orthorhombic Sc₂Se₃ in Fddd, No. 70, (001) facet, 11.4 Å thick layer | DFT-PBEsol | electron affinity: 4.28 eV
orthorhombic GaO in Immm, No. 71, (100) facet, 9.8 Å thick layer | r2SCAN+rVV10 | electron affinity: 3.63 eV